We ran PET-MAD-S 1.6+D3(BJ) (machine-learned potential) on HfSnS2Se2 (P-3m1) and found that its elastic tensor component C44 is 12.35 GPa and its Poisson's ratio (Hill) is 0.244.
When Li2AgSbS4 (I-42m, #121) is calculated with GGA-PBEsol, the bulk modulus B0 is 39 GPa.
When TiV2C2 (C2/m, #12) is calculated with r2SCAN+SOC, the electronic density of states near the Fermi level (within about 0.4 eV) is 0.416 states/eV per atom.
We ran LAK on BaCa3Pd (Pm-3m) (remark: doubtful) and found that its electronic density of states near the Fermi level (within about 0.2 eV) is 0.796 states/eV per atom.